DFT results

Calculations on Cd5ZnTe4Se2 in Cm, monoclinic with HSE06 yield a formation energy of -0.65 eV per atom.

Calculations on Ga2Se2S in Cm, monoclinic ((100) biaxial strain, ε = -1.5%) with rVV10 yield a lowest optical phonon at the zone centre (negative if imaginary) of 26.06 cm⁻¹.

Calculations on BaAuGe2 in R-3m, rhombohedral with PBEsol yield a volume of 24.0 Å³ per atom.

With PBEsol, we obtain for RbScF2Br2 in P4/mmm, tetragonal a static dielectric constant of 7.9.